Simulation summary

Ti4Re2Co3Be (P4/mmm) by r²SCAN => crystal density 9.39 g/cc, energy relative to competing phases 70 meV/atom, energy of cohesion 5.53 eV per atom, density of states at the Fermi level 0.42 per eV per atom
WC on CdSe (000-1) by r²SCAN => interface energy 2.03 J/m²
NaCl (100) on a K2HgO2 (001) substrate by r²SCAN+rVV10 => W_sep 0.358 J/m², minimum atom–atom distance between film and substrate 2.98 Å, interface dipole potential step ΔV 2.08 eV
V3Sn (110) contact to BaSnO3 (110) by r²SCAN+rVV10 with HSE06 band edges (remark: this method failed a lab check: a barrier's change between two metals on one substrate) => E_c − E_F at the interface -1.02 eV, E_F − E_v at the interface 3.61 eV
interface of InGaAs (In content 31.25%) with InAlAs (In content 31.25%), coherently strained to (110)-oriented In0.25Al0.75As by HSE06 + spin-orbit coupling => CBO (second layer − the first layer) 0.711 eV, VBO (first layer − the second layer) 0.351 eV, calculated band gap E_g of the first layer 0.815 eV, calculated band gap E_g of the second layer 1.88 eV
Co2Si on GaP (001) by r²SCAN with HSE06 band edges (remark: this method failed a lab check: a barrier's change between two contacts on one III–V crystal; this method failed a lab check: a barrier's change between two nitrides or other such compounds on Si or Ge) => E_c − E_F at the interface 1.36 eV, E_F − E_v at the interface 0.869 eV
TiAl (101) bonded to MgF2 (101) (rutile structure) by r²SCAN+rVV10 (remark: this method failed a lab check: a work of adhesion's change between two substrates) => W_sep 0.710 J/m², W_adh (upper limit 2 × metal surface energy) 0.712 J/m², Young contact angle θ_Y 131 degrees
In0.3125Ga0.6875As0.125Sb0.875/In0.125Al0.875As0.4375Sb0.5625 on GaSb(001) by HSE06 + spin-orbit coupling => CBO (second layer − the first layer) 0.502 eV, VBO (first layer − the second layer) 0.526 eV, calculated band gap E_g of the first layer 0.333 eV, calculated band gap E_g of the second layer 1.36 eV
ScPt3 (100) on a cubic SrZrO3 (100) substrate by r²SCAN+rVV10 => minimum atom–atom distance between film and substrate 2.05 Å, interface dipole potential step ΔV 3.08 eV
interface of InAsP (P content 56.25%) with In0.375Al0.625As0.75P0.25, coherently strained to (001)-oriented InP by HSE06 + spin-orbit coupling => CBO (second layer − the first layer) 0.708 eV, VBO (first layer − the second layer) 0.146 eV, calculated band gap E_g of the first layer 0.896 eV, calculated band gap E_g of the second layer 1.75 eV
Na3P (0001) on a hexagonal BN (0001) substrate by r²SCAN+rVV10 => W_sep 0.241 J/m², minimum atom–atom distance between film and substrate 3.04 Å, interface dipole potential step ΔV 0.371 eV
(11-1) Tc4N surface (#10) by r²SCAN => surface energy γ 2.23 J/m²